Simulation summary

hybrid DFT (HSE06) predicts that O vacancy decorated with 2 H atoms near the amorphous HfO$_{2}$/amorphous SiO$_{2}$ interface (distance from interface 1 into the amorphous HfO$_{2}$: 0.3 Å) (remark: one site in one model; a metastable level; this method missed its lab check) has a (+2/+1) charge transition level above the VBM of amorphous HfO$_{2}$ of 4.38 eV, a (+1/0) charge transition level above the VBM of amorphous HfO$_{2}$ of 1.39 eV and a (-1/-2) charge transition level above the VBM of amorphous HfO$_{2}$ of 4.04 eV.